Calculated properties

Calculations on SrTi3O7 in P2_1/m (+2% strain along [100], no Poisson relaxation) with GLLB-SC yield a calculated Eg of 4.39 eV.